Within rev-vdW-DF2, gaseous Au(PCl3)Cl (from the crystal with space group P21/c, 4 formula units per primitive cell) is found to have a μ of 4.97 D, a harmonic frequency of the softest vibrational mode of 55 cm^-1, a mean distance between bonded gold and chlorine atoms of 2.245 angstrom and a mean distance between bonded gold and phosphorus atoms of 2.194 angstrom.
gaseous In(CH3)(OH)2 was studied in ωB97X-D3(BJ), where its μ equals 3.13 D.
gaseous Ru(NH2NH)Cl3 was studied in ωB97X-D3(BJ), where its μ equals 6.36 D.
Within ωB97X-D3(BJ), gaseous RhH(PH2)Cl(PF3) (remark: a species has a lower, rearranged form) is found to have a μ of 3.45 D.
gaseous Hf(N(CH3)2)3(NH2NH) was studied in ωB97X-D3(BJ), where its μ equals 2.67 D.
gaseous TiCl4(py) (name: tetrachloro(pyridine)titanium) was studied in ωB97M-V without VV10//ωB97X-D3(BJ), where its dipole moment μ equals 7.13 D.
gaseous La2(OtBu)2(C5H5)4 (from the P21/c crystal, 2 f.u. per primitive cell, hypothetical, assumed isostructural with the Er analogue) was studied in rev-vdW-DF2, where its μ equals 0.00 D, its mean distance between bonded lanthanum and oxygen atoms equals 2.413 angstrom, its mean distance between bonded lanthanum and carbon atoms equals 2.847 angstrom and its average distance between bridged La atoms equals 3.799 angstrom.
Within ωB97M-V without VV10//ωB97X-D3(BJ), gaseous Mg(iPr)2 (name: diisopropylmagnesium) is found to have a dipole moment μ of 0.46 D.
Within rev-vdW-DF2, gaseous Mg2(hmds)2(C7H12N3)2 (C7H12N3 has SMILES C1CN=C2[N-]CCCN2C1) (from the crystal with space group Pbca, 4 formula units per primitive cell, an ordered model of a disordered crystal) is found to have a μ of 0.00 D, a mean distance between bonded magnesium and nitrogen atoms of 2.096 angstrom and an average distance between bridged Mg atoms of 2.942 angstrom.
Within ωB97X-D3(BJ), gaseous Al(hfac)Cl2 (hfac: hexafluoroacetylacetonate) is found to have a μ of 3.91 D.
gaseous SeCl(OSiMe3) (name: chloro(trimethylsiloxo)selenium) was studied in ωB97M-V without VV10//ωB97X-D3(BJ), where its dipole moment μ equals 2.12 D.
Within rev-vdW-DF2, gaseous Os3(CO)10ClH (from the crystal with space group P-1, 2 formula units per primitive cell) is found to have a μ of 0.77 D, a harmonic frequency of the softest vibrational mode of 36 cm^-1, a mean distance between bonded osmium and carbon atoms of 1.922 angstrom, a mean distance between bonded osmium and chlorine atoms of 2.473 angstrom, a mean Os-Os bond length of 2.871 Å and an average distance between bridged Os atoms of 2.860 angstrom.
gaseous MoO(CH3C(O)O)Cl3 was studied in ωB97X-D3(BJ), where its μ equals 2.63 D.
Within rev-vdW-DF2, gaseous InC6H13O3, the monomer of In2(C4H7O3)2(Me)4 (C4H7O3 has SMILES COC(=O)C(C)[O-]) (from the crystal with space group P21) is found to have a μ of 3.48 D and a harmonic frequency of the softest vibrational mode of 22 cm^-1.
Within ωB97X-D3(BJ), gaseous W(C2H5)Br4 is found to have a μ of 2.97 D.
gaseous MoO(OH)Br2F was studied in ωB97X-D3(BJ), where its μ equals 2.70 D.
gaseous RuH(CH2CHCHCH2)(SiHCl2)(CO)2 was studied in ωB97X-D3(BJ) (remark: a species has a lower, rearranged form), where its μ equals 3.83 D.
Within ωB97X-D3(BJ), gaseous RhH(C2H4)(acac)(SH) (acac: acetylacetonate) is found to have a μ of 4.49 D.
Within rev-vdW-DF2, gaseous Lu(hmds)(C10H9)2 (C10H9 has SMILES Cc1cc2cccc[c-]2c1) (from the P21/c crystal, 4 f.u. per primitive cell, hypothetical, assumed isostructural with the Gd analogue) is found to have a μ of 1.17 D, a mean distance between bonded lutetium and nitrogen atoms of 2.158 angstrom and a mean distance between bonded lutetium and carbon atoms of 2.621 angstrom.
gaseous Sc(CH3O)CpCl was studied in ωB97X-D3(BJ), where its μ equals 3.81 D.
gaseous W(OH)3Cl2 was studied in ωB97X-D3(BJ), where its μ equals 2.52 D.
gaseous IrF4I2 was studied in ωB97X-D3(BJ) (remark: a species has a lower, rearranged form), where its μ equals 0.02 D.
Within rev-vdW-DF2, gaseous Bi(C10H21O)3 (C10H21O has SMILES CC(C)C([O-])(C(C)C)C(C)C) (from the crystal with space group P21/c, 4 formula units per primitive cell) is found to have a μ of 2.72 D and a mean distance between bonded bismuth and oxygen atoms of 2.098 angstrom.